Crystal; Case; Functional; Remark; ¹⁷O QCC (C_Q) [MHz]; EFG asymmetry parameter η
amorphous Ga-Zn-O with Ga:Zn = 2:1; "O atom (bonded to 3 Ga; 3.03 Å from the defect) at an O vacancy (charge +2; the missing O was bonded to 2 Ga and 2 Zn; nearest metals Ga at 1.8 Å, Zn at 2.3 Å, Zn at 2.6 Å, Ga at 2.6 Å and Zn at 3.0 Å)"; r2SCAN meta-GGA; "such values missed their lab check; a learned potential made the glass; includes a lasting rearrangement of the glass"; 5.93; 0.31